According to r2SCAN, monoclinic Ga₇AlAs₂Sb₆ (Pm) (ε_biax = +2.4% in the (001) plane, all other strains zero) has a strain energy of 11.14 meV per atom and a ⟨σ∥⟩ (tension positive) of 2.702 GPa. At the PBEsol level, GeSi5 (P-3m1) (-2% uniaxial strain along [0001]) shows a strain energy of 4.477 meV per atom and a uniaxial stress σ (positive in tension) of -3.476 GPa. According to EAM (force field), tetragonal MoPt₃Cu₂ (P4/mmm) (-0.5% isotropic strain within the (001) plane) has a strain energy of 0.266 meV per atom and a ⟨σ∥⟩ (tension positive) of -0.616 GPa. At the PBEsol level, orthorhombic BeSiN₂ ([010] axis strained uniaxially by -1.6%) shows a strain energy of 3.007 meV per atom and a uniaxial stress σ (positive in tension) of -7.132 GPa. At the LDA level, GaAl5As6 (Pmm2) (-1.2% biaxial strain in the (001) plane) shows a strain energy of 2.382 meV per atom and a ⟨σ∥⟩ (tension positive) of -1.420 GPa. At the LAK level, HgTe (F-43m) (-3% biaxial strain in the (110) plane, other dimensions held) shows a strain energy of 18.24 meV per atom and a ⟨σ∥⟩ (tension positive) of -2.716 GPa. According to rev-vdW-DF2, trigonal In₆TeSe₂S₃ (P3m1) (-3% [11-20] uniaxial strain, lateral dimensions fixed) has a strain energy of 5.737 meV per atom and a uniaxial stress σ (positive in tension) of -2.111 GPa. At the PBEsol level, monoclinic Cs₄ZnCdSb₂H₂ (Pm) (+1% [001] uniaxial strain, lateral dimensions fixed) shows a strain energy of 0.132 meV per atom and a uniaxial stress σ (positive in tension) of 0.160 GPa. At the PBEsol level, tetragonal Ge (P4₃2₁2) (ε_biax = +1% in the (001) plane, all other strains zero) shows a strain energy of 2.133 meV per atom and a ⟨σ∥⟩ (tension positive) of 1.680 GPa. At the MACE-MPA-0 (machine-learned potential) level, hexagonal LaCo (P6₃/mmc) (ε_biax = +1% in the (0001) plane, all other strains zero) shows a strain energy of 2.163 meV per atom and a ⟨σ∥⟩ (tension positive) of 1.527 GPa. At the PET-OMAD-S (machine-learned potential) level, Pb2ZnS2Se (Cmc21) (-1.5% biaxial strain in the (001) plane, other dimensions held) shows a strain energy of 3.698 meV per atom and a ⟨σ∥⟩ (tension positive) of -1.491 GPa. According to SevenNet-l3i5 (machine-learned potential), tetragonal Ti₄PtGa (I422) (+2.4% isotropic strain within the (110) plane) has a strain energy of -0.348 meV per atom and a ⟨σ∥⟩ (tension positive) of 0.352 GPa. According to PBEsol, monoclinic Sn₅CdTe₆ (C2/m) (+3% [010] uniaxial strain, lateral dimensions fixed) has a strain energy of 6.034 meV per atom and a uniaxial stress σ (positive in tension) of 2.227 GPa. At the r2SCAN level, tetragonal Ag₂CuInS₄ (I-42m) (ε_biax = +1.6% in the (001) plane, all other strains zero) shows a strain energy of 4.435 meV per atom and a ⟨σ∥⟩ (tension positive) of 1.588 GPa. According to PET-MAD-S 1.6 (machine-learned potential), Ta5CoRu5Pt (Imm2) (+4.5% shear strain between [010] and [001]) has a strain energy of 9.775 meV per atom and a τ of 4.598 GPa. According to PBEsol, H4FeO2Cl2 (C2/m) (+3% uniaxial strain along [001], other dimensions held) (remark: doubtful) has a strain energy of 1.106 meV per atom. At the rigid-ion Morse (force field) level, orthorhombic TiSiO₄ (Pmmm) (-1% isotropic strain within the (001) plane) shows a strain energy of 3.474 meV per atom and a ⟨σ∥⟩ (tension positive) of -6.030 GPa. According to PET-MAD-S 1.6 (machine-learned potential), Zn3Ga2Se6 (R3) (-2% biaxial strain in the (10-10) plane) has a strain energy of 5.784 meV per atom and a ⟨σ∥⟩ (tension positive) of -1.937 GPa. According to PET-OMat-S (machine-learned potential), rhombohedral perovskite LaAlO₃ (+2% isotropic strain within the (10-10) plane) has a strain energy of 7.848 meV per atom and a ⟨σ∥⟩ (tension positive) of 6.364 GPa. According to PBEsol, double perovskite Ca₂LaNbO₆ ([001] axis strained uniaxially by +1%) has a strain energy of 0.430 meV per atom and a uniaxial stress σ (positive in tension) of 1.100 GPa. At the PBEsol level, UCo6Ge6 (P6/mmm) (+0.8% uniaxial strain along [11-20]) shows a strain energy of 0.684 meV per atom and a uniaxial stress σ (positive in tension) of 1.972 GPa. At the CHGNet 0.3.0 (machine-learned potential) level, cubic CrFe₃Te₄ (P-43m) (-2% isotropic strain within the (001) plane) shows a strain energy of 3.728 meV per atom and a ⟨σ∥⟩ (tension positive) of -1.506 GPa. According to rMS-RPBEl, tetragonal Cr₂FeGaN (P4/mmm) (-1.2% isotropic strain within the (001) plane) (remark: doubtful) has a strain energy of 4.260 meV per atom and a ⟨σ∥⟩ (tension positive) of -5.392 GPa. At the SevenNet-0 (machine-learned potential) level, tetragonal NbSn (I4/mmm) ([001] axis strained uniaxially by -0.8%) shows a strain energy of 0.516 meV per atom and a uniaxial stress σ (positive in tension) of -0.887 GPa. According to r²SCAN+D3(BJ), orthorhombic Se (C222₁) ([100] axis strained uniaxially by +1%) (remark: doubtful: it relaxed to a cell whose proportions differ from the given one's by over 8%) has a strain energy of 0.003 meV per atom and a uniaxial stress σ (positive in tension) of 0.368 GPa. According to rigid-ion Morse (force field), monoclinic Sc₂GeO₅ (C2/c) ([010] axis strained uniaxially by +1%) has a strain energy of 0.739 meV per atom and a uniaxial stress σ (positive in tension) of 1.858 GPa. According to r²SCAN+D3(BJ), C2H6Cl5TaTe (Cmc21) (+1.8% shear strain between [010] and [001]) has a strain energy of 0.101 meV per atom and a τ of 0.106 GPa. According to PET-OMat-S (machine-learned potential), rhombohedral Ta₂Nb₂SiC₂ (R3m) (+1.2% isotropic strain within the (0001) plane) has a strain energy of 3.169 meV per atom and a ⟨σ∥⟩ (tension positive) of 2.913 GPa. At the PBEsol level, scheelite-type BaMoO4 (I41/a) (-1.5% biaxial strain in the (001) plane) shows a strain energy of 2.703 meV per atom and a ⟨σ∥⟩ (tension positive) of -1.685 GPa. At the LDA level, monoclinic ZrTi₂VC₄ (C2/m) (-3.6% isotropic strain within the (001) plane) shows a strain energy of 54.20 meV per atom and a ⟨σ∥⟩ (tension positive) of -24.99 GPa. At the PET-MAD-S 1.6 (machine-learned potential) level, orthorhombic Al₂BAs₃ (Imm2) (shear strain of +0.75% between the [001] and [100] directions) shows a strain energy of 0.292 meV per atom and a τ of 0.586 GPa. At the MACE-MPA-0 (machine-learned potential) level, α-B₂O₃ (P3₁21) ([0001] axis strained uniaxially by +3%) shows a strain energy of 0.616 meV per atom and a uniaxial stress σ (positive in tension) of 0.616 GPa.